Calculated properties

amorphous In-Zn mixed oxide with a molar In-to-Zn ratio of 1:2, Zn atom (bonded to 4 O; 3.66 Å from the defect) at an O vacancy holding one H (charge +1; as H on metal; the missing O was bonded to 1 In and 2 Zn; nearest metals Zn at 1.9 Å, In at 2.0 Å, Zn at 2.0 Å, In at 3.2 Å and Zn at 3.3 Å)
functional: LAK on r²SCAN geometries
remark: such values missed their lab check; a learned potential made the glass
⁶⁷Zn C_Q: 31.4 MHz

freestanding corundum-type Ga$_2$O$_3$ (α phase, R$\bar{3}$c) nanosheet with (01$\bar{1}$2) faces and a thickness of 7 cation layers, indexed on a 5.0 × 5.0 × 13.4 Å cell, bare
functional: LDA on r²SCAN+rVV10 geometries
remark: not checked against measurements
γ$_{surf}$ (mean of both faces): 1.80 J/m2
energy relative to the bulk β (C2/m) phase: 420.4 meV per cation
energy of the crystal that it was cut from relative to the bulk β (C2/m) phase: -6.1 meV per cation
unsigned vacuum potential jump ΔV$_{vac}$ between opposite faces: 1.20 eV

MgAl2O4 spinel in Fd-3m, interstitial N
functional: hybrid DFT (HSE06)
nearest-neighbour distance d$_{NN}$ of N (neighbour: O), charge +3: 1.21 Å
nearest-neighbour distance d$_{NN}$ of N (neighbour: O), charge +1: 1.23 Å
nearest-neighbour distance d$_{NN}$ of N (neighbour: O), charge 0: 1.34 Å
nearest-neighbour distance d$_{NN}$ of N (neighbour: O), charge -1: 1.48 Å
nearest-neighbour distance d$_{NN}$ of N (neighbour: Al), charge -3: 1.77 Å

Mo(110), with half a layer of O in threefold hollows (2×1), surface Mo atom (bonded to 2 O, H and 10 Mo; 1.1 Å below the adsorbate-free surface's top heavy atom) beside reacted HBr (split into Br (on Mo) and H (on Mo)), coverage 0.89 per nm²
functional: PBEsol ΔSCF on r²SCAN+rVV10 geometries
remark: other products may be lower
Mo 3d5/2 binding energy (referenced to the Fermi level, calibrated to one measured line): 228.27 eV
XPS chemical shift of Mo 3d5/2 from the substrate component: 0.37 eV

adsorption of TiCl$_4$ on InP(100)-(2×2) with P–P dimers, each bonded to one H, coverage 0.72 per nm², intact
functional: r²SCAN+rVV10
E$_{def}$,surf: 0.22 eV
adsorbate deformation energy: 1.23 eV
interaction energy between the distorted adsorbate and distorted surface: -2.51 eV
non-local dispersion part of the adsorption energy: -0.45 eV
zero-point vibrational energy difference upon adsorption: 0.01 eV
harmonic wavenumber of the highest-frequency adsorbate mode: 469 cm-1

Al_i in amorphous In$_2$O$_3$, Fermi level at mid-gap
functional: DFT (r2SCAN)
remark: not checked against measurements; a learned potential made the glass
ground-state charge state: 3 e

gas-phase ion-pair formation e⁻ + tBuOH → (CH3)2COH⁺ + CH3⁻ + e⁻, parent molecule: tert-butanol
functional: B2GP-PLYP-D3(BJ)//ωB97X-D3(BJ)
remark: not checked against measurements
0 K thermochemical threshold energy: 9.67 eV

CH$_3$-terminated amorphous SiO$_2$ (4.1 Si-CH$_3$ nm⁻²), reacted 2,2,6,6-tetramethyl-3,5-heptanedione (enol) (turned into C12H23O2 (with CH3 from the slab, on Si)), coverage 0.34 per nm²
functional: r²SCAN on r²SCAN+rVV10 geometries
remark: one small patch, and a learned potential made the glass; other products may be lower
adsorbate-induced vacuum level shift relative to the adsorbate-free surface: -0.01 eV